DFT results

At the LDA level, the (10-10) surface of ScKSe2 (P-3m1, no. 164) (13.6 Å thick film) (remark: doubtful: it includes the strain energy of another functional's geometry) shows a γ_surf of 0.54 J/m^2.